formula & system & theory & remark & result \\
\hline
monoclinic HfO2 & Sn–Li defect pair (Sn_Hf–Li_i), net spin 0 μB at charge +1 and 1 μB at charge 0 & hybrid DFT (HSE06) & one charge is never the lowest (negative U); the host also self-traps holes; from an extrapolated curve; such barriers missed their lab check, and real ones can be far lower & Marcus hole-capture barrier, q = 0 2.02 eV \\
(101) surface of α-cristobalite SiO2 with a single-silanol density of 4.9 nm⁻² & C atom (in a molecule with no bond to the surface; bonded to 2 H, O and C; one of 3 alike) of intact adsorbed Sb(OEt)3, coverage 0.61 per nm² & r2SCAN ΔSCF on r2SCAN+rVV10 geometries & not checked against measurements & initial-state part of the C 1s shift (relative to C bonded to 2 H, O and C in gaseous Sb(OEt)3) 0.60 eV \\